Calculated properties

Crystal; Case; Method; Remark; Core-level Co 2p3/2 binding energy (from the Fermi level, calibrated to one measured line) [eV]
bare Co(0001) surface; "surface Co atom (bonded to 9 Co, and to 2 C of the adsorbate; 0.2 Å above the adsorbate-free surface's top heavy atom) beside the adsorbed product of the step ZnEt* → Zn* + Et* (earlier: ZnEt2 dissociates at its bond to Et), coverage = 1.19/nm2"; r2SCAN ΔSCF on r2SCAN+rVV10 geometries; "its lab check passed, but had no case like this; its calibration, in a metal, may not carry over; the product may have lower forms; about the mean of a spin-split line"; 778.38